First-principles data

Task: estimate the r2SCAN result for Na5Zr2F13 (C2/m).
Answer: formation energy per atom -3.59 eV per atom

Task: estimate the r2SCAN result for BaN2 (Immm).
Answer: formation energy per atom -0.54 eV per atom
In the lab, BaN2 (C2/c) shows a formation enthalpy of -41 kcal/mol, or -0.593 eV/atom (298 K).

Task: estimate the r2SCAN result for orthorhombic HfNiSb (Pnma, No. 62).
Answer: formation energy per atom -0.54 eV per atom

Q: What does r2SCAN give for cubic ThRh3C (Pm-3m, No. 221)?
A: The formation energy per atom is -0.44 eV per atom.

Task: estimate the r2SCAN result for MoTcAlSi2 (I4mm).
Answer: formation energy per atom -0.41 eV per atom

Q: What does r2SCAN give for rhombohedral Rh2CdIn (R-3m, No. 166)?
A: The formation energy per atom is -0.38 eV per atom.

Task: estimate the r2SCAN result for tetragonal Sr(N3)2 (I41/amd, No. 141).
Answer: formation energy per atom -0.12 eV per atom
When Sr(N3)2 (Fddd) is measured, the formation enthalpy is 7.2 kJ/mol (298 K).

Q: What does r2SCAN give for Y5GaAl2Si7 (P-6m2)?
A: The formation energy per atom is -0.62 eV per atom.

Q: What does optB86b-vdW give for BeTa2Se2 (P-3m1)?
A: The formation energy per atom is -0.47 eV per atom.

Q: What does HSE06+D3 give for cubic InBr (Fm-3m, No. 225)?
A: The formation energy per atom is -0.65 eV per atom.
As measured, InBr (Cmcm) has a formation enthalpy of -175.3 kJ/mol (298 K).

Q: What does r2SCAN+rVV10 give for hexagonal Lu3As2Te (P63/mmc, No. 194)?
A: The formation energy per atom is -1.67 eV per atom.

Q: What does r2SCAN+rVV10 give for orthorhombic Ag2ZnGeS4 (Pmn21, No. 31)?
A: The formation energy per atom is -0.46 eV per atom.
In the lab, Ag2ZnGeS4 (phase not stated) shows a formation enthalpy of -448.9 kJ/mol, or -0.5816 eV/atom (298.15 K, from equilibrium with GeS, Ge and ZnS, extrapolated from about 500 K, EMF of galvanic cells).